Simulation summary

[r²SCAN] Ti (P63/mmc), F migration by the interstitial mechanism, at the highest saddle for diffusion in three dimensions, F next to 4 Ti: shortest F-Ti interatomic distance = 1.99 angstrom, distance between the F atom and the closest Ti site of the perfect lattice = 1.66 angstrom, F hop length = 2.05 angstrom